Calculated properties

formula	space group	system	functional	result
CaH4O2BrCl	Imm2	-	MACE-MPA-0 (machine-learned potential)	lowest optical phonon at the zone centre (negative if imaginary) 40.30 cm⁻¹
KRb2F3	I4/mmm	-	SevenNet-l3i5 (machine-learned potential)	volume 30.0 Å³ per atom
La2AgGa3	P3m1	-	DFT (PBEsol)	volume 23.0 Å³ per atom
Pt4Al3Ga	Im-3m	-	vdW-DF3-opt2	energy of formation -0.79 eV per atom
Mg4ZnO5	I4/m	-	WC	calculated smallest direct gap 3.932 eV
MgHgTe2	I-42d	-	hybrid DFT (HSE06)	volume 34.5 Å³ per atom
Ga3Al2AsSb4	R3m	-1.6% uniaxial strain parallel to [0001]	SCAN	density of states within about 0.2 eV of the Fermi level 0.041 states/eV per atom
FrGaO2	I-42d	-3.6% (001) biaxial strain, out-of-plane dimension fixed	DFT (r2SCAN)	mean distance to the nearest neighbour 2.126 Å; shortest distance from Ga to its first shell of neighbours 1.820 Å; longest distance from Ga to its first shell of neighbours 1.820 Å